Task: estimate the DFT-PBEsol result for the (11-20) surface of CdMnSSe in R3m (3.8 Å film) (remark: not the ground state).
Answer: largest single-site spin moment (m_max) 4.107 μ_B

Q: What does DFT-PBE give for monoclinic LaLuO3(010) in P21/m (slab thickness = 7.5 Å)?
A: The mean nearest-neighbor separation is 2.180 Å, the distance between the top and bottom atomic planes of the slab is 6.188 Å and the shortest nearest-neighbor distance is 2.046 Å.

Task: estimate the PW91 result for monoclinic Cd4Zn4Se3Te5 in Pm.
Answer: electron effective mass m* 0.07 mₑ

Q: What does DFT-r2SCAN give for orthorhombic GeZrO4(010) in Cmmm (slab thickness = 6.7 Å)?
A: The conduction band minimum below the vacuum level is 5.4 eV.

Q: What does DFT-HSE06 give for the (11-20) surface of ScCu2GaO4 in P-3m1 (4.6 Å film)?
A: The calculated bandgap energy is 2.1 eV.

Task: estimate the DFT-PBE result for Ni2Cu3Al5 in P4/mmm.
Answer: minimum optical phonon frequency ω_min at the Γ point (imaginary modes negative) 85.55 1/cm

Task: estimate the rev-vdW-DF2 result for a Fe atom occupying a Mo lattice site (site 3 of 4) in trigonal ordered MoS1.25Se0.75 in P3m1 (8.33% Fe doping).
Answer: a 3.211 Å, unit-cell parameter c 25.07 Å, average bond length at the dopant site (6 nearest neighbors) 2.376 Å and atomic volume change ΔΩ/Ω0 -0.718 %

Q: What does AM05 give for an Au atom occupying a Zn lattice site in trigonal SrZn2P2 in P-3m1 (1/12 substitution)?
A: The substitutional energy is 0.8 eV.